Computed values

gaseous VS2, name: vanadium disulfide / binary-encounter-Bethe (BEB) theory on G0W0 levels//ωB97X-D3(BJ) (remark: not checked against measurements) / Maxwellian electron-impact ionization rate coefficient at T_e = 2 eV: 7.3e-16 m³/s / Maxwellian electron-impact ionization rate coefficient at T_e = 3 eV: 4.9e-15 m³/s / Maxwellian electron-impact ionization rate coefficient at T_e = 5 eV: 2.6e-14 m³/s / Maxwellian electron-impact ionization rate coefficient at T_e = 10 eV: 1.1e-13 m³/s
gaseous GeOF, name: fluorooxogermanium / binary-encounter-Bethe (BEB) theory on G0W0 levels//ωB97X-D3(BJ) (remark: not checked against measurements) / Maxwellian electron-impact ionization rate coefficient at T_e = 2 eV: 7e-17 m³/s / Maxwellian electron-impact ionization rate coefficient at T_e = 3 eV: 7.4e-16 m³/s / Maxwellian electron-impact ionization rate coefficient at T_e = 5 eV: 5.8e-15 m³/s / Maxwellian electron-impact ionization rate coefficient at T_e = 10 eV: 3.4e-14 m³/s
gaseous InF3(thf), name: trifluoro(tetrahydrofuran)indium / binary-encounter-Bethe (BEB) theory on G0W0 levels//ωB97X-D3(BJ) (remark: not checked against measurements) / Maxwellian electron-impact ionization rate coefficient at T_e = 2 eV: 1.2e-16 m³/s / Maxwellian electron-impact ionization rate coefficient at T_e = 3 eV: 1.6e-15 m³/s / Maxwellian electron-impact ionization rate coefficient at T_e = 5 eV: 1.5e-14 m³/s / Maxwellian electron-impact ionization rate coefficient at T_e = 10 eV: 9.7e-14 m³/s
gaseous BCl(NEt2), name: chloro(diethylamido)boron / binary-encounter-Bethe (BEB) theory on G0W0 levels//ωB97X-D3(BJ) (remark: not checked against measurements) / Maxwellian electron-impact ionization rate coefficient at T_e = 2 eV: 5.2e-16 m³/s / Maxwellian electron-impact ionization rate coefficient at T_e = 3 eV: 3.9e-15 m³/s / Maxwellian electron-impact ionization rate coefficient at T_e = 5 eV: 2.5e-14 m³/s / Maxwellian electron-impact ionization rate coefficient at T_e = 10 eV: 1.3e-13 m³/s